Within r2SCAN, HfNTa₂(100) in P4/nmm (d_slab = 4.9 Å) is found to have a work function of 3.51 eV.
Ru₅Sc₄Zr(101) in P4/mmm (d_slab = 12.5 Å) was studied in PBEsol, where its work function equals 3.59 eV.
A sheet of Mn2CoO6 in C2/m (1 layer) was studied in rVV10 (remark: not the ground state), where its work function equals 7.90 eV.
CaCu₂Ga₄Y(110) in Amm2 (d_slab = 8.9 Å) was studied in LDA, where its work function equals 3.23 eV.
Within PBEsol, AsLaNiRhSn(101) in P4/nmm (d_slab = 11.9 Å) is found to have a work function of 3.31 eV.
Within HSE06, AlFeNi₄(100) in C2/m (d_slab = 15.2 Å) (remark: doubtful) is found to have a work function of 3.89 eV.
PdRu₄Si₅(110) in P4/mmm (d_slab = 8.3 Å) was studied in PBEsol, where its work function equals 4.97 eV.
Ag₃GaSr(100) in I4mm (d_slab = 4.7 Å) was studied in MS-B86bl, where its work function equals 3.28 eV.
CoSn₄(001) in I4₁/acd (d_slab = 11.5 Å) was studied in HSE06, where its work function equals 4.50 eV.
Within r2SCAN, Nb₂O₈TiW(100) in Cmmm (d_slab = 3.4 Å) is found to have a work function of 5.55 eV.
Within r²SCAN+rVV10, the (100) surface of ScNi2Ge2 in I4/mmm (3.9 Å film) is found to have a work function of 4.56 eV.
Within OFR2, Ga₃Ir₂Pd(101) in P4/mmm (d_slab = 14.0 Å) is found to have a work function of 4.32 eV.
Within r2SCAN, AuPd₂V(112̄0) in R3m (d_slab = 4.1 Å) is found to have a work function of 4.59 eV.
Within PBEsol, the (11-20) surface of Mg2B in P-3m1 (9.4 Å film) is found to have a work function of 3.82 eV.
AsP₅Y₆(010) in C2/m (d_slab = 11.9 Å) was studied in HSEsol, where its work function equals 3.90 eV.
A (0001) film of Mg2CuAl (about 13 Å thick (on the ordered crystal's own axes), with Cd for the outermost Mg) was studied in HISS, where its work function equals 3.53 eV.
Ge₂Ni₃Zr(101̄0) in P6₃/mmc (d_slab = 10.3 Å) was studied in HSE06, where its work function equals 4.65 eV.
Within PBEsol, Al₂NiPt(110) in Fm3̄m (d_slab = 8.4 Å) is found to have a work function of 4.85 eV.
Within LDA, AlAs₃BGa(010) in Imm2 (d_slab = 11.3 Å) (remark: doubtful) is found to have a work function of 4.84 eV.
BPtV(001) in Cmcm (d_slab = 5.8 Å) was studied in PBEsol, where its work function equals 4.44 eV.
Within HSE06, PtRh₃(0001) in P6₃/mmc (d_slab = 4.4 Å) is found to have a work function of 5.39 eV.
Within r2SCAN, the (10-10) surface of BaMgAu2Zn2 in P-3m1 (7.8 Å film) is found to have a work function of 2.80 eV.
CSn₂Y₄(100) in I4/mmm (d_slab = 9.5 Å) was studied in r2SCAN, where its work function equals 3.20 eV.
CHfNNb(112̄0) in P3m1 (d_slab = 4.7 Å) was studied in LDA, where its work function equals 3.60 eV.